First-principles data

Crystal & Symmetry & experimental value & Theory & Result \\
\hline
CaPdSi$_{3}$ & Cmm2 & - & r²SCAN & volumetric mass density 4.14 g/cm3; E$_{compound}$ − E$_{competing}$ phases 58 meV per atom; E$_{coh}$ per atom 4.54 eV per atom; total density of states (TDOS) at E$_{F}$ 0.27 per eV per atom \\
La$_{2}$BN$_{4}$ & C2/m & - & r²SCAN & volumetric mass density 5.15 g/cm3; E$_{compound}$ − E$_{competing}$ phases 78 meV per atom; E$_{coh}$ per atom 6.02 eV per atom; total density of states (TDOS) at E$_{F}$ 0.19 per eV per atom \\
DyBi$_{2}$O$_{4}$I & P4/mmm & - & r²SCAN & volumetric mass density 8.65 g/cm3; E$_{compound}$ − E$_{competing}$ phases -57 meV per atom \\
Cs$_{2}$SrPbF$_{6}$ & R-3 & - & r²SCAN & volumetric mass density 5.12 g/cm3; E$_{compound}$ − E$_{competing}$ phases 13 meV per atom; E$_{coh}$ per atom 4.31 eV per atom \\
NbNS & Pmmn & - & r²SCAN+rVV10 & volumetric mass density 4.45 g/cm3; E$_{coh}$ per atom 5.94 eV per atom \\
Li$_{3}$Co$_{5}$O$_{10}$ & C2/m & - & r²SCAN+U & volumetric mass density 4.90 g/cm3; E$_{compound}$ − E$_{competing}$ phases 38 meV per atom \\
Co2O3 & R-3c & Co2O3 (phase not stated): density = 5.18 g/cm³ (given as specific gravity) & r²SCAN & volumetric mass density 6.54 g/cm3; E$_{compound}$ − E$_{competing}$ phases -39 meV per atom; E$_{coh}$ per atom 4.92 eV per atom \\
LiRuCuSi & P4$_{2}$/mmc & - & r²SCAN & volumetric mass density 7.16 g/cm3; E$_{compound}$ − E$_{competing}$ phases 26 meV per atom; E$_{coh}$ per atom 4.48 eV per atom; total density of states (TDOS) at E$_{F}$ 0.28 per eV per atom \\
LiCuCN$_{2}$ & Cmme & - & r²SCAN & volumetric mass density 2.80 g/cm3; E$_{compound}$ − E$_{competing}$ phases 137 meV per atom; E$_{coh}$ per atom 4.78 eV per atom \\
Ti$_{2}$Mo & P6/mmm & - & r²SCAN & volumetric mass density 6.50 g/cm3; E$_{coh}$ per atom 4.90 eV per atom; total density of states (TDOS) at E$_{F}$ 0.85 per eV per atom \\
BaPb2S3 & Pmmn & - & r²SCAN+rVV10 & volumetric mass density 6.28 g/cm3; E$_{compound}$ − E$_{competing}$ phases 9 meV per atom; E$_{coh}$ per atom 4.20 eV per atom \\
CsAsO2 & Pbcm & - & r²SCAN & volumetric mass density 4.38 g/cm3; E$_{compound}$ − E$_{competing}$ phases -6 meV per atom; E$_{coh}$ per atom 3.93 eV per atom \\
YMgPd$_{2}$ & Fm-3m & - & r²SCAN & volumetric mass density 7.14 g/cm3; E$_{compound}$ − E$_{competing}$ phases 28 meV per atom; E$_{coh}$ per atom 4.30 eV per atom; total density of states (TDOS) at E$_{F}$ 0.48 per eV per atom \\
Zr$_{5}$Ge$_{3}$C & P6$_{3}$/mcm & - & r²SCAN & volumetric mass density 7.11 g/cm3; E$_{compound}$ − E$_{competing}$ phases -13 meV per atom; E$_{coh}$ per atom 6.26 eV per atom; total density of states (TDOS) at E$_{F}$ 0.58 per eV per atom \\
Hg$_{2}$AgAsBr$_{2}$ & P2$_{1}$ & - & r²SCAN & volumetric mass density 6.83 g/cm3; E$_{compound}$ − E$_{competing}$ phases 30 meV per atom; E$_{coh}$ per atom 1.89 eV per atom \\
CsTi$_{2}$Bi$_{2}$O & P4/mmm & - & r²SCAN+rVV10 & volumetric mass density 7.08 g/cm3; E$_{compound}$ − E$_{competing}$ phases -14 meV per atom; E$_{coh}$ per atom 4.36 eV per atom; total density of states (TDOS) at E$_{F}$ 0.32 per eV per atom \\
La$_{2}$ReOs$_{3}$ & P6$_{3}$/mmc & - & r²SCAN & volumetric mass density 14.86 g/cm3; E$_{compound}$ − E$_{competing}$ phases 123 meV per atom; E$_{coh}$ per atom 6.65 eV per atom; total density of states (TDOS) at E$_{F}$ 1.12 per eV per atom \\
LiSrAlSb$_{2}$ & I-4m2 & - & r²SCAN+rVV10 & volumetric mass density 4.62 g/cm3; E$_{compound}$ − E$_{competing}$ phases 51 meV per atom; E$_{coh}$ per atom 3.33 eV per atom \\
Na$_{2}$Al$_{2}$Sb$_{2}$O$_{7}$ & P-3m1 & - & r²SCAN+rVV10 & volumetric mass density 3.76 g/cm3; E$_{compound}$ − E$_{competing}$ phases 46 meV per atom; E$_{coh}$ per atom 4.99 eV per atom \\
NaTl-type LiAl & - & density = 1.725 g/cm³ (δ, cubic) & r²SCAN & volumetric mass density 1.77 g/cm3; E$_{compound}$ − E$_{competing}$ phases -17 meV per atom; E$_{coh}$ per atom 2.78 eV per atom; total density of states (TDOS) at E$_{F}$ 0.16 per eV per atom \\
Rh$_{2}$H & P-4m2 & - & GGA-PBEsol & volumetric mass density 11.21 g/cm3; total density of states (TDOS) at E$_{F}$ 1.42 per eV per atom \\
(HF)4(NF3) & P1 & - & optB86b-vdW & volumetric mass density 1.78 g/cm3; E$_{compound}$ − E$_{competing}$ phases 26 meV per atom \\
Nb8Pd & Fmmm & - & GGA-PBEsol & volumetric mass density 9.14 g/cm3; total density of states (TDOS) at E$_{F}$ 1.17 per eV per atom \\
Lu2PI & R-3m & - & r²SCAN & volumetric mass density 8.43 g/cm3; E$_{compound}$ − E$_{competing}$ phases 157 meV per atom; E$_{coh}$ per atom 4.64 eV per atom; total density of states (TDOS) at E$_{F}$ 0.38 per eV per atom \\